DFT results

PET-OMat-S (machine-learned potential) run on cubic PtCo₃ (space group #221) finished: mean atomic volume = 12.2 Å3/atom
PBEsol run on tetragonal Y₃HfCu₂ (space group #123) finished: mean atomic volume = 21.9 Å3/atom
r2SCAN run on Cs2NaRhF6 (space group Fm-3m), +1.5% biaxial strain in the (001) plane finished: mean atomic volume = 16.9 Å3/atom
MACE-MPA-0 (machine-learned potential) run on rhombohedral InSbO₃ (space group #160) finished: mean atomic volume = 16.6 Å3/atom
r2SCAN run on orthorhombic titanium orthosilicate (space group #20) finished: mean atomic volume = 20.5 Å3/atom
r²SCAN+SOC run on BaPtPb3 (space group I4mm) finished: mean atomic volume = 29.9 Å3/atom
PET-MAD-S 1.6 (machine-learned potential) run on K3In2I5 (space group C2/m) finished: mean atomic volume = 43.7 Å3/atom
PBEsol run on monoclinic Sn₃Ge₄C₃ (space group #8) finished: mean atomic volume = 17.7 Å3/atom